Calculated properties

crystal & case & method & remark & metal off-centering along the armchair direction at s = 0.26 Å [angstrom] & metal off-centering along the armchair direction at s = 0.57 Å [angstrom] & metal off-centering along the armchair direction at s = 0.86 Å [angstrom] & metal off-centering along the armchair direction at s = 1.32 Å [angstrom] & metal off-centering along the armchair direction at s = 1.71 Å [angstrom] \\
\hline
ML GeS (structure type: SnS) & at +4% biaxial strain, uniform polarization reversal at fixed lattice, s is the path length over all atoms & r2SCAN+rVV10 & not checked against measurements & 0.69 & 0.52 & 0.31 & 0.08 & 0.00 \\